Simulation summary

We ran r²SCAN + spin-orbit coupling on electrons as charge carriers in tetragonal Ba$_2$Lu$_2$O$_5$ (#123) and found that its Seebeck coefficient at 600 K (doping 1e+18 per cm³) is -537 μV/K, its Seebeck coefficient at 600 K (doping 1e+19 per cm³) is -340 μV/K, its Seebeck coefficient at 600 K (doping 1e+20 per cm³) is -158 μV/K and its Seebeck coefficient at 600 K (doping 1e+21 per cm³) is -45 μV/K. We ran r2SCAN on TbCl2F (C2/c, monoclinic) and found that its formation energy is -3.27 eV per atom. We ran HSE06 + spin-orbit coupling on electrons in SrHBr (P4/nmm) and found that its highest power factor over relaxation time (300 K) is 5.5 ×10¹⁰ W/(m K² s), its highest power factor over relaxation time (600 K) is 19 ×10¹⁰ W/(m K² s) and its highest power factor over relaxation time (900 K) is 39 ×10¹⁰ W/(m K² s). When orthorhombic CaLaGaO$_4$ (#62) is calculated with r2SCAN, the electron Frohlich coupling is 2.13, the electron polaron binding is 137 meV, the electron polaron mass is 0.73 m_e and the mean longitudinal polar phonon is 63 meV.